First-principles data

- AuGeSb [P3m1, no. 156], constrained to the AuGeAs lattice: PET-OMat-S (machine-learned potential) (remark: doubtful: it relaxed to a cell whose proportions differ from the given one's by over 8%) lowest ω$_{opt}$(Γ) (< 0 if imaginary) 132.9 cm-1
- dehydroxylated pyrophyllite (Al2Si4O11) [P-1]: rVV10 (remark: without LO-TO splitting) highest Γ-point phonon frequency 1078 cm-1